Formula & Space group & System & Theory & Remark & Result \\
\hline
CoAl4Ge (cobalt aluminum germanide) & I4/mcm, tetragonal & - & GGA-PBEsol & - & elastic shear modulus 50 GPa; E-modulus 129 GPa \\
FeSSe & Pmn2_1, orthorhombic & - & r²SCAN+rVV10, at 300 K with vibrations & - & phonon-corrected volume V at 300 K from the r2SCAN meta-GGA 14.95 A^3/atom \\
HgCdIn4Se8 (mercury cadmium indium selenide) & F-43m, cubic & - & r²SCAN+rVV10 & - & volume per atom 26 A^3/atom \\
Nb2SiTe4 & P2_1/c, monoclinic & temperature: 300 & Boltzmann equation in r²SCAN+rVV10 & - & lattice thermal conductivity (κ_xx + κ_yy + κ_zz)/3 at 300 K (r2SCAN, BTE) 12.28 W/m-K; lattice contribution to the thermal conductivity along the least conducting axis at 300 K, calculated by solving the BTE with the r²SCAN functional 1.42 W/m-K; maximum-to-minimum directional phonon thermal conductivity ratio at 300 K from vdW-corrected r²SCAN 12.8; average frequency-normalised phonon broadening at 300 K from r2SCAN including dispersion interactions 0.8 %; wave-like tunneling fraction of the lattice thermal conductivity at 300 K from the Boltzmann transport equation with r2SCAN 1.00 % \\
Zn7Ga24O4N26 & Imm2 & (010) surface & r²SCAN & may be polar & surface energy 0.6 J m-2 \\
Sc3P2S & Immm & - & GGA-PBEsol & - & electron-phonon resistivity at 300 K 13 μΩ-cm \\
Ba2WO5 (barium tungsten oxide) & Cmc2_1, orthorhombic & - & r²SCAN & - & d_h 21.9 pC/N; minimum principal strain per unit electric field along the polar axis -18.0 pC/N; maximum shear-mode piezoelectric charge coefficient 34.6 pC/N; max. thickness-shear k² 9.9 % \\
Co3IrO6 (cobalt iridium oxide) & R3, rhombohedral & - & HSE & - & calculated minimum direct band gap 2.05 eV \\
PdRb2Sn2Te9Tl2 & Fmmm, orthorhombic & - & r²SCAN+rVV10 & - & D_calc 6.34 g/cm^3; signed distance to the hull of all other phases (positive above) 20 meV/atom; cohesive energy per atom 3.01 eV per atom \\
Cu3Ge18O32 & Cm, monoclinic & - & r²SCAN, from the Fermi surface & - & mean plasma frequency 1.89 eV \\
MgHgCd2S4 (magnesium mercury cadmium sulfide) & I-42m, tetragonal & - & r²SCAN, averaged at 300 K, over all directions & - & direction-averaged hole mass 1.04 m_0 \\
CaY3Sc4Te8 (calcium yttrium scandium telluride) & R-3m, rhombohedral & - & r²SCAN & - & net spin moment 0.0 μB per atom \\